{"compound": "D022 NbPd3", "space_group": "I4/mmm", "system": "Ta_Nb, 1 in 9", "method": "r2SCAN+SOC", "substitution energy [eV]": -0.17}
{"compound": "Rh3NiAl4", "space_group": "P4/mmm", "system": "Cu_Rh (14-fold site), 1 in 12", "method": "DFT-PBEsol", "substitution energy [eV]": 1.73}
{"compound": "Li3H3N2", "space_group": "Pm", "system": "S substituting for N (4-fold site), 1 in 8", "method": "DFT (LDA)", "remark": "doubtful: it includes the strain energy of another functional's geometry", "substitution energy [eV]": -0.57}
{"compound": "rock-salt ScS", "system": "Mn_Sc, 1 in 16", "method": "optB88-vdW", "remark": "doubtful: it includes the strain energy of another functional's geometry", "substitution energy [eV]": 2.83}
{"compound": "Ba2Ag4SbAs3", "space_group": "C222", "system": "Pb_As (5-fold site), 1 in 9", "method": "DFT-HSE06", "remark": "doubtful: it includes the strain energy of another functional's geometry", "substitution energy [eV]": 1.32}
{"compound": "MgAg2GaF7", "space_group": "Imma", "system": "Br substituting for F (next to 1 Ga), 1 in 28", "method": "SevenNet-0 (machine-learned potential)", "substitution energy [eV]": 1.87}
{"compound": "Ti4Mo2Si5", "space_group": "C2/c", "system": "Sb_Si (next to 4 Mo, 3 Si and 3 Ti), 1 in 20", "method": "vdW-DF-C09", "remark": "doubtful: it includes the strain energy of another functional's geometry", "substitution energy [eV]": 1.99}
{"compound": "SrAg2SiTe4", "space_group": "I222", "system": "Ga_Si, 1 in 4", "method": "DFT-r2SCAN", "substitution energy [eV]": -0.77}
{"compound": "Cu2HgSiSe2Te2", "space_group": "C2", "system": "Br_Te, 1 in 8", "method": "DFT-HSE06", "remark": "doubtful", "substitution energy [eV]": 0.52}
{"compound": "Mg2Rh3In", "space_group": "P4/mmm", "system": "Al_In, 1 in 4", "method": "DFT-PBEsol", "substitution energy [eV]": -1.11}
{"compound": "In5S7", "space_group": "C2/m", "system": "Br_S (site 3 of 4), 1 in 21", "method": "MS1", "remark": "doubtful: it includes the strain energy of another functional's geometry", "substitution energy [eV]": 0.18}
{"compound": "BaCuAs", "space_group": "I41md", "system": "P_As, 1 in 10", "method": "PET-OMAD-S (machine-learned potential)", "substitution energy [eV]": 0.00}
{"compound": "W2Ru3Ir3", "space_group": "P-6m2", "system": "Hf_W (site 1 of 2), 1 in 6", "method": "r2SCAN+rVV10", "remark": "doubtful: it includes the strain energy of another functional's geometry", "substitution energy [eV]": -0.92}
{"compound": "BaPt2In", "space_group": "P63/mmc", "system": "Rb substituting for Ba, 1 in 8", "method": "WC", "remark": "doubtful: it includes the strain energy of another functional's geometry", "substitution energy [eV]": 1.97}
{"compound": "delafossite ScCuO2", "space_group": "R-3m", "system": "Si_O, 1 in 14", "method": "DFT-PBEsol", "substitution energy [eV]": 6.85}
{"compound": "4Hb-TaS2", "space_group": "P63/mmc", "system": "Pd_Ta (site 1 of 2), 1 in 12", "method": "r2SCAN+D3(BJ)", "substitution energy [eV]": 3.21}
{"compound": "epsilon-GaSe", "system": "Na_Ga (site 1 of 2), 1 in 16", "method": "r2SCAN+D3(BJ)", "substitution energy [eV]": 0.83}
{"compound": "Hg3As2Cl2", "space_group": "P-1", "system": "Se_Cl, 1 in 10", "method": "DFT (LDA)", "remark": "doubtful: it includes the strain energy of another functional's geometry", "substitution energy [eV]": 1.21}
{"compound": "TaPtCuZn", "space_group": "F-43m", "system": "Mn_Pt, 1 in 8", "method": "r2SCAN+rVV10", "substitution energy [eV]": 2.07}
{"compound": "Au2SnBi", "space_group": "P-6m2", "system": "Si_Bi, 1 in 8", "method": "DFT-PBEsol", "substitution energy [eV]": 0.31}
{"compound": "minium (Pb3O4)", "system": "Au_Pb (3-fold site), 1 in 12", "method": "DFT-r2SCAN", "substitution energy [eV]": 4.04}
{"compound": "Ca2SnSe4", "space_group": "Pbam", "system": "Sb_Se (next to 4 Ca and 1 Sn), 1 in 16", "method": "DFT-r2SCAN", "substitution energy [eV]": 3.19}
{"compound": "L12 TaIr3", "space_group": "Pm-3m", "system": "Rh substituting for Ir, 1 in 24", "method": "r2SCAN+SOC", "substitution energy [eV]": 0.08}
{"compound": "BaLa2O4", "space_group": "Fd-3m", "system": "Y_La, 1 in 8", "method": "MACE-MPA-0 (machine-learned potential)", "substitution energy [eV]": -0.14}
{"compound": "alpha-Ta2C", "space_group": "P-3m1", "system": "Ni_Ta, 1 in 18", "method": "PET-OMat-S (machine-learned potential)", "substitution energy [eV]": 2.11}
{"compound": "MgPb2Sn2S5", "space_group": "R3m", "system": "As substituting for S (site 3 of 5), 1 in 15", "method": "DFT-r2SCAN", "substitution energy [eV]": 1.62}
{"compound": "Y2H2ClI3", "space_group": "P3m1", "system": "Br_Cl, 1 in 4", "method": "SCAN+rVV10", "substitution energy [eV]": 0.38}
{"compound": "A15 Cr3Ir", "system": "Sn_Ir, 1 in 8", "method": "MACE-MPA-0 (machine-learned potential)", "substitution energy [eV]": 1.37}
{"compound": "rock-salt YN", "space_group": "Fm-3m", "system": "Pt_Y, 1 in 16", "method": "r2SCAN+rVV10", "substitution energy [eV]": 6.61}
{"compound": "CeNiAs", "space_group": "P-6m2", "system": "Sb_As, 1 in 8", "method": "TM", "remark": "doubtful: it includes the strain energy of another functional's geometry", "substitution energy [eV]": 0.96}
{"compound": "EuPt4In", "space_group": "F-43m", "system": "La_Eu, 1 in 4", "method": "DFT-r2SCAN", "substitution energy [eV]": -0.68}
{"compound": "Mg3Sc2Au2Zn", "space_group": "P-4m2", "system": "Hg_Zn, 1 in 4", "method": "DFT-r2SCAN", "substitution energy [eV]": -0.12}